Computed values

PBEsol run on tetragonal Ti-Ta-Nb-Co compound TiTaNb2Co8 (P-4m2) finished: density of states within about 0.4 eV of the Fermi level = 1.451 states/eV per atom, spin polarisation near the Fermi level = -7.18 %
PBEsol run on tetragonal Sc2TeSe (P4/mmm) finished: density of states within about 0.4 eV of the Fermi level = 0.693 states/eV per atom, energy of mixing from ScSe and ScTe in the Fm-3m structure = 65.25 meV/atom